monoclinic strontium yttrium niobate (#12) by r²SCAN => E_form -3.38 eV atom⁻¹
tetragonal ScTaFe2 (#123) by r²SCAN => V/N 14.3 A^3/atom